At the r²SCAN level, BaSi2Zn6 (space group P4/mmm, #123) shows a closest Zn–Si contact distance of 2.49 Å, a closest Zn–Zn contact distance of 2.70 Å and a closest Ba–Si contact distance of 3.34 Å.